Calculated properties

When the MnFe₃Ni₂ (110) surface (No. 99) (6.0 Å thick film) is calculated with MEAM (force field), the γ_surf is 1.95 J/m².
When a neutral P vacancy (site 6 of 6) in Ga3Al5P8 (Amm2) (32-atom cell, from the pure elements) is calculated with PBEsol, the ΔEf is 4.04 eV.
We ran GAM on the ZrPd₂Si₂ (010) surface (No. 36) (16.8 Å thick film) and found that its E_vac − EF is 4.20 eV.
When the MgYPt₂Si₂ (112̄0) surface (No. 164) (8.4 Å thick film) is calculated with MACE-MPA-0 (machine-learned potential), the γ_surf is 1.28 J/m².
We ran HSE06 on a Li-for-Cd substitution in Ca₅Cu₂Cd (No. 69) (site fraction 1/4) and found that its substitutional energy is 0.86 eV.
We ran PBEsol on MgCd₃S₂Se₂ (No. 160) and found that its elastic-constant Debye temperature TD is 211.9 K.
We ran PBEsol on a Sn-for-In substitution in Pt₃In (No. 12) (site fraction 1/8) and found that its D(E) averaged from about 0.4 eV below to about 0.4 eV above EF is 0.642 states/eV per atom.
When the ScCoGe (101̄0) surface (No. 189) (16.5 Å thick film) is calculated with LDA, the E_vac − EF is 3.74 eV.
When MgZnTe2 (Pmn21) is calculated with DD-RSH-CAM, the calculated E_gap is 2.96 eV.
When a neutral Mo vacancy defect (site 1 of 3) in Mo₃VSe₄Te₄ (No. 156) (36-atom host supercell) is calculated with r2SCAN+rVV10, the mean radial shift ⟨Δr⟩ of the defect's first neighbours (negative if inward) is 0.006 angstrom and the max. displacement of host atoms is 0.216 angstrom.
When the Sc₃As₂ (010) surface (No. 62) (5.8 Å thick film) is calculated with r2SCAN, the E_vac − EF is 3.58 eV.
We ran r2SCAN+D3(BJ) on SnWMoSeS₅ (No. 8) and found that its D(E) averaged from about 0.4 eV below to about 0.4 eV above EF is 0.186 states/eV per atom and its enthalpy of mixing ΔH_mix from the Cm end members SnWMoS₆ and SnWMoSe₆ is 1.235 meV/atom.
We ran r2SCAN+rVV10 on neutral antisite Co on the Fe sublattice in Mg₂FeCo₃ (No. 166) (24-atom supercell, referenced to the pure elements) and found that its ΔEf is -0.14 eV.
When the Ru₂PtNiAl₄ (110) surface (No. 123) (6.4 Å thick film) is calculated with r2SCAN+rVV10, the γ_surf is 2.28 J/m².
When a Ge-for-Sn substitution in Cd₂SnSe₄ (No. 82) (site fraction 1/5) is calculated with r2SCAN+SOC, the calculated maximum bandgap in the neighbourhood of the Fermi energy is 1.151 eV and the calculated HOMO-LUMO energy gap ΔEHL is 1.151 eV.
When neutral antisite Ga on the Cu sublattice in Au₄CuGa₂ (No. 55) (28-atom host supercell) is calculated with r2SCAN, the mean radial shift ⟨Δr⟩ of the defect's first neighbours (negative if inward) is 0.051 angstrom and the max. displacement of host atoms is 0.339 angstrom.
When a neutral O vacancy (next to 2 Zr) in Ba3Zr2TiO9 (P-3m1) (30-atom cell, from the pure elements) is calculated with LDA (remark: doubtful: it includes the strain energy of another functional's geometry), the ΔEf is 6.79 eV.
When an Au-for-Ag substitution in Zr₅AgSn₃ (No. 193) (site fraction 1/4) is calculated with r2SCAN, the lattice parameter a is 8.736 angstrom, the lattice parameter c is 5.929 angstrom, the average of the 8 shortest interatomic distances from the doping site is 2.887 angstrom and the atomic volume change ΔΩ/Ω0 is 0.107 %.
We ran HSE06+D3(BJ) on Mg₂Ga₂S₅ (No. 12) and found that its calculated E_gap is 2.47 eV.
When PtNi₄Cu₄ (No. 139) is calculated with HSE03, the D(E) averaged from about 0.2 eV below to about 0.2 eV above EF is 0.468 states/eV per atom.
We ran HSE06 on the TiRuO₃ (110) surface (No. 11) (10.8 Å thick film) and found that its electron affinity (EA) is 3.63 eV.
When a neutral Cu interstitial in CaInAlF6 (P312) (27-atom cell) is calculated with PBEsol, the total spin moment per cell is 1 μB and the largest local spin magnetic moment μ_spin is 0.180 μB.
We ran HSE06 on the Mg₂STe (112̄0) surface (No. 160) (10.6 Å thick film) and found that its calculated direct gap Eg,dir is 3.055 eV.
When PbSn₅Te₆ (No. 12) is calculated with HSEsol, the calculated E_gap is 0.37 eV.